DFT results

tetragonal FeSi2, (001) plane strained biaxially by -2.4%, remaining dimensions unchanged / SG4 / calculated bandgap energy: 0.0 eV [measured: unstrained FeSi2 (Cmce): band gap = 0.87 eV (direct, optical absorption)]
YRu2Sb2 in I4/mmm / HSE06 hybrid DFT / calculated bandgap energy: 0.0 eV
SnSi3 in Cm, lattice parameters set to GeSi3 values / r2SCAN meta-GGA / calculated bandgap energy: 0.3 eV
Sc4Sb2AsTe in Cmmm, on the lattice of Sc4Bi2AsTe / HISS / calculated bandgap energy: 0.0 eV